We ran HISS + one-dimensional multiphonon theory with HSE06 coupling on a N dopant on a C site complexed with a N interstitial in 4H-carborundum (on the quasi-cubic site of C, net spin 1 μB at charge +1 and 0 μB at charge 0, in a metastable form at charge 0) (remark: it has rearranged away from the named sites; the carrier changes its orbital on the way; from an extrapolated curve; such values missed their lab check badly, and real capture can be far faster) and found that its hole capture cross-section σ_p at 300 K via direct multiphonon emission, defect charge q = 0 before capture is 3.5e-15 cm².